Calculated properties

According to HSE, PtAuAgIn (P42/mmc) has an enthalpy of formation of -0.3 eV atom⁻¹.
At the GGA-PBEsol level, CdHg2SnTe4 (I-4) shows an enthalpy of formation of -0.1 eV atom⁻¹.
At the PET-OMat-S (machine-learned potential) level, the gold palladium indium antimonide Au₂PdInSb (No. 156) shows an enthalpy of formation of -0.1 eV atom⁻¹.
At the WC level, Mg₃BN₃ (No. 123) (optimization started from an orthorhombic Pmmm cell) shows an enthalpy of formation of -1.0 eV atom⁻¹.
According to HSE, the rubidium barium fluoride RbBaF₃ (No. 161) has an enthalpy of formation of -3.5 eV atom⁻¹.
At the GGA-PBEsol level, intermetallic Y₂RuAl (No. 123) shows an enthalpy of formation of -0.4 eV atom⁻¹.
According to LDA, CuNi4Zn5 (P4/mmm) (remark: doubtful: it includes the strain energy of another functional's geometry) has an enthalpy of formation of -0.2 eV atom⁻¹.
At the SevenNet-l3i5 (machine-learned potential) level, CdPbCaO₂Br₂ (No. 8) shows an enthalpy of formation of -1.6 eV atom⁻¹.